Computed values

In3Sn in Cmmm, (010) in-plane biaxial strain of +0.75% | DFT-PBE | density of states within about 0.2 eV of the Fermi energy: 0.473 states/eV per atom | average v_F: 9.588 10⁵ m/s | elastic strain energy: 0.637 meV/atom | average in-plane stress (tensile positive): 0.483 GPa
AgCu2Au in P3m1 | revPBE | density of states within about 0.2 eV of the Fermi energy: 0.301 states/eV per atom | average v_F: 11.12 10⁵ m/s